Simulation summary

1. LaPdAs (No. 63): PET-OMat-S (machine-learned potential) enthalpy of formation -1.25 eV per atom
2. Mg2CdZn2S5 (I-4m2): PET-MAD-S 1.6+D3(BJ) (machine-learned potential) enthalpy of formation -1.27 eV per atom
3. Ca2Rh3Ni2B4 (Fmmm): GGA-PBEsol enthalpy of formation -0.50 eV per atom
4. WMoC2 (P-6): r2SCAN+SOC enthalpy of formation 0.07 eV per atom
5. Ti2Si3 (No. 43): vdW-DF-cx (remark: doubtful: it includes the strain energy of another functional's geometry) enthalpy of formation -0.56 eV per atom
6. TaWMoAs3 (No. 146): GAM (remark: doubtful: it relaxed to a cell whose proportions differ from the given one's by over 8%) enthalpy of formation 0.17 eV per atom
7. LuZrPSe (No. 160): LDA enthalpy of formation -1.59 eV per atom
8. ZnCo2In (No. 123): rMS-RPBEl enthalpy of formation 0.14 eV per atom